Within PBEsol, boron solute at the Σ3[1-10](111) symmetrical tilt grain boundary in body-centered cubic molybdenum (solute coverage of one atom per 0.69 nm²) (remark: only its sign in r2SCAN was checked against measurements) is found to have a change in ideal work of separation per segregant atom, Rice-Wang thermodynamic model, segregant remaining at its as-fractured site (negative if embrittling) of 0.98 eV.